DFT results

Calculations on CdSn₇(SCN)₈F₈ (space group Cm) with HSE06+D3 yield a calculated E_gap of 3.36 eV.
Calculations on CdZn₃Ge₄N₈ (space group P1) with HSE06 yield a calculated E_gap of 2.99 eV.
With HSE06, we obtain for AlGeO3 (space group P-31m) a calculated E_gap of 5.13 eV.
Calculations on WSiO₅ (space group C2/c) with r²SCAN yield a calculated E_gap of 2.89 eV.
With r²SCAN+U, we obtain for MgMnGeO4 (space group P4122) a calculated E_gap of 2.67 eV.
With DD-r²SCANH with spin-orbit coupling, we obtain for SrPbBi₂TiNb₂O₁₂ (space group I4mm) a calculated E_gap of 2.73 eV.
With r²SCAN, we obtain for Li₃Cd₂SbO₆ (space group C2/m) a calculated E_gap of 2.49 eV.
With HSE06, we obtain for the manganese gallium oxide Mn₃Ga₂O₈ (space group C2/m) a calculated E_gap of 2.99 eV.